gas-phase dissociative electron attachment e⁻ + GaH2(OtBu) → GaH2⁻ + OtBu by r²SCAN-D4//ωB97X-D3(BJ) (remark: not checked against measurements) → thermodynamic threshold (T = 0 K) 2.77 eV
2H-MoS2 in P63/mmc, Zr on Mo's site by DD-RSH-CAM (remark: less sure for a partly filled d or f shell) → acceptor level (0/-) above E$_{v}$ 0.25 eV, acceptor level (0/-) below E$_{c}$ 1.22 eV, double acceptor level (-/2-) above E$_{v}$ 0.74 eV, double acceptor level (-/2-) below E$_{c}$ 0.73 eV